Simulation summary

crystal  space group  system  theory  remark  result
a single Au adatom on monolayer h-BN  -  -  PBEsol  the same calculation in r2SCAN+rVV10 missed its lab check on metal adatoms  adsorption energy from the free atom (negative if bound) -0.407 eV
near-interface Ga_Hf in an a-HfO$_{2}$/a-InGaZnO$_{4}$ stack  -  2.0 Å into the amorphous HfO2 from interface 2, at a site bonded to 6 O, Fermi level at the VBM of amorphous InGaZnO4, against α-Ga and hcp Hf  HSE06  one site in one model; not converged with the cell's size; a hybrid's energy for a metal is a doubtful reference; not checked against measurements  formation energy (charge +1) 5.24 eV
amorphous InGaZnO_x (In/Ga/Zn molar ratio 5/1/6)  -  hydroxyl's O at interstitial H (charge -1; with two electrons trapped on metals)  LAK on r²SCAN geometries  such values missed their lab check; a learned potential made the glass; most sites may ionize in a larger cell; some sites aren't minima in HSE06; most sites include a lasting rearrangement of the glass; most sites are probably less stable than at charge +1  size of the quadrupole coupling C_Q of ¹⁷O (mean over the 8 sites where it's bonded to 1 In and 1 Zn) 6.06 MHz; size of the quadrupole coupling C_Q of ¹⁷O (mean over the 7 sites where it's bonded to 1 In and 2 Zn) 5.64 MHz
transition state of the gas-phase silylation Ru(CH2CHCH2)2(cod) + SiH4 → Ru(CH2CHCH2)(SiH3)(cod) + CH3CHCH2  -  singlet path; cod: 1,5-cyclooctadiene  ωB97X-D3(BJ)  -  magnitude of the imaginary frequency 547 cm-1; Ru-H distance (additional bond between the two reactants) 1.60 Å; Ru-H Mayer bond order (additional bond between the two reactants) 0.41; C-Si distance (additional bond between the two reactants) 2.80 Å; C-Si Mayer bond order (additional bond between the two reactants) 0.12; total Hirshfeld charge on the first reactant's atoms 0.12 e
beta-Ga$_{2}$O$_{3}$  C2/m, no. 12  complex formed by a substitutional Ti impurity at the Ga site and a substitutional Li impurity at the Ga site, 0 charge state, spin-1/2, at Ga sites with 4 and 6 O neighbors at average distances of 1.84 and 2.00 Å respectively, near-C1 symmetry  HSE06  -  net spin on all the Ga atoms -0.02 electrons; net spin on all the Li atoms 0.00 electrons; net spin on all the O atoms 1.02 electrons; net spin on all the Ti atoms 0.00 electrons
hexagonal VSi$_{2}$  P6$_{2}$22, no. 180  interstitial Br diffusion, Br replacing Si at rest, the Si atom expelled, fastest in-plane direction of (001), 1 bar HBr + 1 bar H$_{2}$, ideal dilute solution, no compound phase  RPBE + harmonic transition-state theory on rescaled r²SCAN geometries and vibrations  not checked against measurements; the lowest interstitial has a host atom off its site, which may take a high barrier to reach; in the undisturbed crystal it would dissolve less, bind to vacancies much more strongly and perhaps move faster; the small cell strains the saddle, raising its energy  log10 of the permeability in atoms/(m s) (100 °C) -118.0; log10 of the permeability in atoms/(m s) (400 °C) -58.3; log10 of the permeability in atoms/(m s) (800 °C) -30.5
Rh  Fm-3m  K migration by the vacancy mechanism, on Rh's site, paired with a vacancy of Rh  r2SCAN  this method missed its lab check on differences between solutes  activation energy of diffusion with equilibrium vacancies 2.88 eV; activation energy of diffusion at a fixed vacancy concentration 1.04 eV
adsorbed SiHN(CH$_{3}$)$_{2}$ splitting into adsorbed N(CH$_{3}$)$_{2}$ and SiH on tetragonal MoSi$_{2}$(110) with Mo/Si termination  -  -  optB88-vdW//rev-vdW-DF2  the same calculation in rev-vdW-DF2 missed its lab check  activation barrier from the adsorbed reactant 0.65 eV
H$_{3}$PO$_{4}$-assisted Si-N hydrolysis step in aqueous etching of SiCN (modeled by the SiF$_{3}$-N(CH$_{3}$)SiH$_{3}$ cluster)  -  3 additional explicit H₂O, etchant at 1 mol L⁻¹, associative reaction path  ωB97M-V/SMD//B3LYP-D4  this method missed its lab check; no saddle was found, so a constrained structure stands in for it  electronic energy of the fifth transition state relative to the separated reactants (Si-N breaks) -52.7 kJ/mol
4H-SiC(0001), with one OH on each top Si atom  -  ordered monolayer of the silanetriol C12H25F3O3Si (O-H* + R-Si(OH)3 → O-Si(OH)2R* + H2O, R = 12,12,12-trifluorododecyl), 4.88 molecules per nm², 2 per cell  BEEF-vdW on rev-vdW-DF2 geometries  this kind of calculation missed its lab check; on the hexagonally stacked one of this polytype's two terraces; such changes were mostly too negative; the silanes aren't cross-linked; the uncoated slab has two close forms, which differ in work function  change in work function on coating (the step in the vacuum level, with no band bending) 2.67 eV
a-GaZnO (Ga:Zn = 1:1)  -  O atom (bonded to 2 Ga and 1 Zn; 3.84 Å from the defect) at an O vacancy with one H 3.9 Å away (charge -1; as H on metal; the missing O was bonded to 3 Ga; the metals nearest to the vacant site are Ga at 1.3 Å, Ga at 1.5 Å, Zn at 1.8 Å, Zn at 3.2 Å and Zn at 3.3 Å)  HSE06 on r²SCAN geometries  such values missed their lab check; a learned potential made the glass; metals trap two of the electrons  quadrupole coupling C_Q of ¹⁷O 5.11 MHz
low-cristobalite SiO$_{2}$(101) (single-silanol coverage: 4.9 nm⁻²)  -  band of the O-H stretch of hydrogen-bonded OH bonded to Si (one mode per cell) at the reacting site before the step Zn-O-H* + HfCl4 → Zn-O-HfCl3* + HCl (earlier: ZnMe2 binds at O-H and loses Me as CH4, then H2O replaces the grafted group's Me with OH, releasing CH4), in-plane cell area of 1.6 nm²  PBEsol  not checked against measurements; rough, from few k-points  infrared intensity (per cell, summed over both in-plane directions) 2000 km/mol